First-principles data

When orthorhombic P (Cmce) (A17 type, a < c < b, [001] tensile loading with all other stress components relaxed) is calculated with r2SCAN+rVV10, the strain energy (at 15% tensile strain) is 62.0 meV/atom, the strain energy (at 17.5% tensile strain) is 81.7 meV/atom, the strain energy (at 20% tensile strain) is 103.1 meV/atom, the strain energy (at 22.5% tensile strain) is 126.0 meV/atom, the strain energy (at 25% tensile strain) is 149.8 meV/atom and the strain energy (at 27.5% tensile strain) is 173.8 meV/atom.
We ran r²SCAN on tetragonal TiAl (P4/mmm) (L1_0 structure, uniaxial strain normal to (001), lateral lattice fixed) (remark: run without spin, though a magnetic state lies lower at the highest stress; past the first instability in r2SCAN) and found that its strain energy (at 6% tensile strain) is 31.5 meV/atom, its strain energy (at 9% tensile strain) is 67.9 meV/atom, its strain energy (at 12% tensile strain) is 115.5 meV/atom, its strain energy (at 15% tensile strain) is 172.3 meV/atom, its strain energy (at 18% tensile strain) is 236.7 meV/atom and its strain energy (at 21% tensile strain) is 307.8 meV/atom.
When cubic CoSi (P2₁3) (B20 structure, relaxed tension in the [111] direction) is calculated with r²SCAN, the strain energy (at 15% tensile strain) is 171.0 meV/atom, the strain energy (at 17.5% tensile strain) is 217.8 meV/atom, the strain energy (at 20% tensile strain) is 266.2 meV/atom, the strain energy (at 22.5% tensile strain) is 315.3 meV/atom, the strain energy (at 25% tensile strain) is 364.3 meV/atom and the strain energy (at 27.5% tensile strain) is 412.6 meV/atom.
We ran r²SCAN on hexagonal TiSi₂ (P6₂22) (C40 crystal, stretched in the [0001] direction, cell otherwise free to relax) (remark: past the first instability in r2SCAN) and found that its strain energy (at 12.5% tensile strain) is 204.8 meV/atom, its strain energy (at 15% tensile strain) is 275.7 meV/atom, its strain energy (at 17.5% tensile strain) is 350.3 meV/atom, its strain energy (at 20% tensile strain) is 426.1 meV/atom, its strain energy (at 22.5% tensile strain) is 501.2 meV/atom and its strain energy (at 25% tensile strain) is 573.9 meV/atom.
When rhombohedral GeTe (R3m) (polar rhombohedral phase, uniaxial tensile stress along [101̄1̄], lateral stresses relaxed) is calculated with r²SCAN, the strain energy (at 1% tensile strain) is 0.4 meV/atom, the strain energy (at 2.5% tensile strain) is 1.9 meV/atom, the strain energy (at 5% tensile strain) is 6.5 meV/atom, the strain energy (at 5.6% tensile strain) is 8.0 meV/atom, the strain energy (at 6.2% tensile strain) is 9.5 meV/atom and the strain energy (at 6.9% tensile strain) is 11.1 meV/atom.
We ran r2SCAN+rVV10 on hexagonal WSe₂ (P6₃/mmc) (2H structure, (0001)[11̄00] shear strain applied, other strain components free to relax) and found that its strain energy (at 6.1% shear strain) is 3.0 meV/atom, its strain energy (at 7% shear strain) is 3.7 meV/atom and its strain energy (at 10.5% shear strain) is 4.5 meV/atom.
When tetragonal Pt₂Si (I4/mmm) (pure shear stress on the (010) plane in the [100] direction) is calculated with r²SCAN, the strain energy (at 1.4% shear strain) is 1.6 meV/atom, the strain energy (at 2.4% shear strain) is 5.0 meV/atom, the strain energy (at 3% shear strain) is 7.4 meV/atom, the strain energy (at 3.5% shear strain) is 10.2 meV/atom and the strain energy (at 3.9% shear strain) is 12.9 meV/atom.
We ran r²SCAN on cubic PtAl₂ (Fm3̄m) (fluorite phase, (111)[1̄1̄2] shear deformation with the remaining strain components free to relax) (remark: past the first instability in r2SCAN) and found that its strain energy (at 10.5% shear strain) is 18.2 meV/atom, its strain energy (at 11.8% shear strain) is 22.1 meV/atom, its strain energy (at 12.9% shear strain) is 25.3 meV/atom, its strain energy (at 14% shear strain) is 28.4 meV/atom and its strain energy (at 17.5% shear strain) is 36.5 meV/atom.
When cubic RuSi (Pm3̄m) (pure shear stress on the (123) plane in the [1̄1̄1] direction) is calculated with r²SCAN (remark: past the first instability in r2SCAN), the strain energy (at 17.5% shear strain) is 156.6 meV/atom, the strain energy (at 21% shear strain) is 209.9 meV/atom and the strain energy (at 24.5% shear strain) is 261.8 meV/atom.
When an ordered alloy with Mn substituting for 1 of 16 W atoms in W (Im3̄m) (W₁₅Mn (Pm-3m), neutral cell, [100] uniaxial tension with lateral and shear stresses relaxed) is calculated with r²SCAN, the strain energy (at 1% tensile strain) is 1.9 meV/atom, the strain energy (at 2.5% tensile strain) is 11.6 meV/atom, the strain energy (at 5% tensile strain) is 43.3 meV/atom, the strain energy (at 7.5% tensile strain) is 90.1 meV/atom, the strain energy (at 10% tensile strain) is 147.3 meV/atom and the strain energy (at 12.5% tensile strain) is 210.3 meV/atom.
When cubic CoAl (Pm3̄m) (under uniaxial compression along [111], all other stress components relaxed) is calculated with r²SCAN, the strain energy (at 0.8% compressive strain) is 0.9 meV/atom, the strain energy (at 2% compressive strain) is 6.0 meV/atom, the strain energy (at 4% compressive strain) is 25.1 meV/atom, the strain energy (at 6% compressive strain) is 60.0 meV/atom, the strain energy (at 8% compressive strain) is 113.5 meV/atom and the strain energy (at 10% compressive strain) is 189.1 meV/atom.